Compound  Space group  Theory  Mean atomic volume [Å^3/atom]
Li2RbCsBr4  Imm2, No. 44  PBEsol  32.1
InHgBa  P6_3/mmc, No. 194  PBEsol  30.9